{"compound": "LiCrSe2", "space_group": "R-3m", "system": "(11-20)-oriented surface, slab thickness = 11.0 Å", "method": "PBEsol+U+SOC", "remark": "doubtful: it includes the strain energy of another functional's geometry", "γ_surf [J m⁻²]": 0.8}
{"compound": "Zr2TaSnSe8", "space_group": "Pm", "system": "2D sheet, 1-layer slab", "method": "r²SCAN+D3(BJ)-ATM", "formation energy [eV/atom]": -1.0}